DFT results

| Crystal | Space group | Method | Permittivity at 633 nm (ε1) | Permittivity at 633 nm (ε2) |
|---|---|---|---|---|
| Sc4Rh2CuAg | R-3m | DFT (r2SCAN) | -1.7 | 9.4 |
| CoPt<sub>7</sub> | Fm-3m | DFT (r2SCAN) | -21 | 23 |